Simulation summary

Q: What does r2SCAN give for Sn₂Se₃ (tin sesquiselenide) (R3̄)?
A: The volume is 28.6 Å³ per atom.